triclinic Ti53InC27N27 (P1); DFT-r2SCAN; net spin moment 0.00 μB/atom
monoclinic intermetallic Y2PtGa (P2_1/m); DFT-r2SCAN; net spin moment 0.00 μB/atom